We ran r²SCAN on interstitial H in amorphous In-Ga-Zn oxide (In:Ga:Zn = 2:1:3) (162-atom sample no. 5) (remark: a learned potential made the glass; not checked against measurements) and found that its E_mean over all O sites − E_min (lowest found), charge state +1 is 1.03 eV and its standard deviation of the energy over all O sites, charge +1 is 0.40 eV.
When interstitial H in amorphous In-Ga-Zn-O with an In:Ga:Zn atomic ratio of 1:1:4 (156-atom sample no. 3) is calculated with r²SCAN (remark: a learned potential made the glass; not checked against measurements), the E_mean over all O sites − E_min (lowest found), charge state +1 is 0.78 eV and the standard deviation of the energy over all O sites, charge +1 is 0.34 eV.
We ran r²SCAN on missing oxygen atom in amorphous Ga-Zn oxide with an Ga-to-Zn atomic ratio of 1:5 (150-atom sample no. 2) (remark: a learned potential made the glass; not checked against measurements) and found that its ⟨E⟩ over all locally relaxed O sites minus E of the most stable configuration found, charge state +2 is 1.94 eV and its standard deviation of the site-resolved energy over all O sites for q = +2, each only locally relaxed is 0.72 eV.
We ran r²SCAN on vacant O site in amorphous In–Ga–Zn oxide (In:Ga:Zn = 3:2:1) (174-atom sample no. 3) (remark: a learned potential made the glass; not checked against measurements) and found that its ⟨E⟩ over all locally relaxed O sites minus E of the most stable configuration found, charge state +2 is 1.37 eV and its standard deviation of the site-resolved energy over all O sites for q = +2, each only locally relaxed is 0.77 eV.
We ran r²SCAN on amorphous gallium zinc oxide (Ga:Zn = 5:1 in atomic ratio) with interstitial hydrogen (174-atom sample no. 2) (remark: a learned potential made the glass; not checked against measurements) and found that its E_mean over all O sites − E_min (lowest found), charge state +1 is 0.67 eV and its standard deviation of the energy over all O sites, charge +1 is 0.36 eV.
We ran r²SCAN on an O vacancy in amorphous In-Ga-Zn oxide (In:Ga:Zn = 1:2:1) (171-atom sample no. 2) (remark: a learned potential made the glass; not checked against measurements) and found that its ⟨E⟩ over all locally relaxed O sites minus E of the most stable configuration found, charge state +2 is 1.74 eV and its standard deviation of the site-resolved energy over all O sites for q = +2, each only locally relaxed is 0.87 eV.
We ran r²SCAN on interstitial H in amorphous InGaZnO4 of low density (5.53 g/cm³) (168-atom sample no. 7) (remark: a learned potential made the glass; not checked against measurements) and found that its E_mean over all O sites − E_min (lowest found), charge state +1 is 0.76 eV and its standard deviation of the energy over all O sites, charge +1 is 0.32 eV.
We ran r²SCAN on missing oxygen atom in amorphous In-Zn oxide with an In-to-Zn atomic ratio of 2:1 (168-atom sample no. 6) (remark: a learned potential made the glass; not checked against measurements) and found that its ⟨E⟩ over all locally relaxed O sites minus E of the most stable configuration found, charge state +2 is 0.96 eV and its standard deviation of the site-resolved energy over all O sites for q = +2, each only locally relaxed is 0.52 eV.
We ran r²SCAN on amorphous indium zinc oxide (In:Zn = 1:3 in atomic ratio) with interstitial hydrogen (153-atom sample no. 4) (remark: a learned potential made the glass; not checked against measurements) and found that its E_mean over all O sites − E_min (lowest found), charge state +1 is 0.56 eV and its standard deviation of the energy over all O sites, charge +1 is 0.31 eV.
We ran r²SCAN on vacant O site in amorphous In–Ga–Zn oxide (In:Ga:Zn = 5:1:3) (168-atom sample no. 3) (remark: a learned potential made the glass; not checked against measurements) and found that its ⟨E⟩ over all locally relaxed O sites minus E of the most stable configuration found, charge state +2 is 1.69 eV and its standard deviation of the site-resolved energy over all O sites for q = +2, each only locally relaxed is 0.70 eV.
When interstitial H in amorphous In-Ga-Zn-O with an In:Ga:Zn atomic ratio of 10:1:1 (177-atom sample no. 2) is calculated with r²SCAN (remark: a learned potential made the glass; not checked against measurements), the E_mean over all O sites − E_min (lowest found), charge state +1 is 0.97 eV and the standard deviation of the energy over all O sites, charge +1 is 0.41 eV.
We ran r²SCAN on an O vacancy in amorphous Ga2O3 (180-atom sample no. 5) (remark: a learned potential made the glass; not checked against measurements) and found that its ⟨E⟩ over all locally relaxed O sites minus E of the most stable configuration found, charge state +2 is 2.20 eV and its standard deviation of the site-resolved energy over all O sites for q = +2, each only locally relaxed is 0.85 eV.
We ran r²SCAN on an O vacancy in amorphous In-Ga-Zn oxide (In:Ga:Zn = 2:1:1) (171-atom sample no. 5) (remark: a learned potential made the glass; not checked against measurements) and found that its ⟨E⟩ over all locally relaxed O sites minus E of the most stable configuration found, charge state +2 is 1.62 eV and its standard deviation of the site-resolved energy over all O sites for q = +2, each only locally relaxed is 0.69 eV.
We ran r²SCAN on interstitial H in amorphous In-Ga-Zn-O with an In:Ga:Zn atomic ratio of 5:1:6 (162-atom sample no. 6) (remark: a learned potential made the glass; not checked against measurements) and found that its E_mean over all O sites − E_min (lowest found), charge state +1 is 0.53 eV and its standard deviation of the energy over all O sites, charge +1 is 0.30 eV.
When missing oxygen atom in amorphous In-Ga oxide with an In-to-Ga atomic ratio of 1:1 (180-atom sample no. 6) is calculated with r²SCAN (remark: a learned potential made the glass; not checked against measurements), the ⟨E⟩ over all locally relaxed O sites minus E of the most stable configuration found, charge state +2 is 1.67 eV and the standard deviation of the site-resolved energy over all O sites for q = +2, each only locally relaxed is 0.72 eV.